First-principles data

CsClF₂ in R3̄m; MS1; m_e* 1.47 m₀
HgZn₅S₆ in C222; r2SCAN meta-GGA; m_e* 0.18 m₀
BeHg₂Te₃ in Cmc2₁; DFT (PBEsol); m_e* 0.05 m₀
GaAl₄P₄As in R3m; DFT (PBEsol); m_e* 0.33 m₀
CaMgS2O8 in R-3; r2SCAN meta-GGA; m_e* 1.73 m₀
NaSc2BiO6 in R3; TM; m_e* 0.63 m₀
Lu₂S₂Te in Immm; DFT (PBEsol) (remark: doubtful); m_e* 0.56 m₀
HgAlSCl in P3m1; DFT-LDA; m_e* 0.26 m₀
MgCdSi2P4 in I-4; DFT (PBEsol); m_e* 0.41 m₀
CaSrNF in R3m; EV93; m_e* 0.41 m₀
CsMgAs in C2/m; r2SCAN meta-GGA; m_e* 0.18 m₀
Na2In2SiGe3O12 in P1; DFT-LDA; m_e* 0.34 m₀
Ca₂Cu₄Te₃Se in Cm; DFT (PBEsol); m_e* 0.15 m₀
AgCdGaSe3 in Cm; r2SCAN meta-GGA (remark: doubtful: the gap is so narrow that the bands may be inverted); m_e* 0.07 m₀
CaAgRhH₆ in F4̄3m; optB88-vdW; m_e* 0.59 m₀
NaIrS₂ in P3̄m1; rev-vdW-DF2; m_e* 0.37 m₀
In2CdF4 in I4/mmm; vdW-DF-cx; m_e* 0.31 m₀
AuGaSe₂ in I4̄2d; mBJ (remark: doubtful: the gap is so narrow that the bands may be inverted); m_e* 0.05 m₀
TlPbFCl2 in P21/m; rVV10; m_e* 0.56 m₀
BaPb₂I₆ in R3̄m; TASK; m_e* 0.50 m₀
Li3AsO4 in I-42m; HSE06 hybrid DFT; m_e* 0.56 m₀
Na₂TeI₆ in P3̄1m; optB88-vdW (remark: doubtful); m_e* 0.59 m₀
InAl₄Sb₂P₃ in Cm; PBEsol+D3(BJ); m_e* 0.34 m₀
Be₃Hg₂ZnS₆ in P3m1; DFT (PBEsol); m_e* 0.18 m₀
FrAgHgS₂ in I4̄m2; r2SCAN meta-GGA; m_e* 0.17 m₀
Cd₃SbClI₂ in Pm; EV93; m_e* 0.20 m₀
BeAg₂PbS₄ in I4̄; HSE06 hybrid DFT; m_e* 0.18 m₀
SrMg₄O₅ in C2/m; r²SCAN+D4; m_e* 0.39 m₀
SrSnS₂ in Cm; r2SCAN meta-GGA; m_e* 0.19 m₀
CsK2Na2H5 in C2/m; DFT (PBEsol); m_e* 0.59 m₀
CsAlTe2 in C2/c; r2SCAN meta-GGA; m_e* 0.70 m₀
Ca6HfSe8 in Fm-3m; r2SCAN meta-GGA; m_e* 0.57 m₀